{"formula": "wurtzite GaN", "sg": "P63mc", "case": "S on N's site next to a vacancy of Ga, charge 0, spin 1, about C1 symmetry, nucleus: Ga with 4 N at 1.93 to 1.96 Å, 1.93 Å from the atom with the most spin, the lower in isotropic coupling's size of 2 such", "xc": "DD-PBE0 on HSE06 geometries", "remark": "the isotropic part lacks core polarization", "isotropic hf interaction constant a of ⁶⁹Ga [MHz]": -47.9, "axial hyperfine coupling constant b of ⁶⁹Ga (with A∥ = a + 2b) [MHz]": 0.61}